RuO3* → RuO2* + O* on Ru(0001) precovered with 15.7 Si/nm² (lateral cell area: 1.02 nm²) was studied in harmonic transition-state theory on rev-vdW-DF2 (remark: this method missed its lab check on clean surfaces' barriers; the surface itself rearranges; an adsorbed state may be short-lived; the barrier may be far too high, as the path may not begin at the reactant's lowest pose; the layer is metastable; only an estimate, as no saddle converged), where its 200 °C forward rate constant, log10(k/s⁻¹) equals 8.9, its 300 °C forward rate constant, log10(k/s⁻¹) equals 9.7 and its 400 °C forward rate constant, log10(k/s⁻¹) equals 10.2.

the reaction Mo(CH2CHCH2)Cp(CO)2* + H* → Mo(CH2CHCH2)(CO)2* + CpH* on Mo(110) was studied in harmonic transition-state theory on optB88-vdW//rev-vdW-DF2 (remark: the same calculation in rev-vdW-DF2 missed its lab check on barriers; only an estimate, as no saddle converged), where its log10 of the forward rate coefficient in s⁻¹ per surface site at 200 °C, for unit coverages of the reactants equals -16.0, its log10 of the forward rate coefficient in s⁻¹ per surface site at 300 °C, for unit coverages of the reactants equals -10.7, its log10 of the forward rate coefficient in s⁻¹ per surface site at 400 °C, for unit coverages of the reactants equals -7.0 and its log10 of the backward rate constant in site⁻¹ s⁻¹ at 300 °C and unit coverages equals -8.8.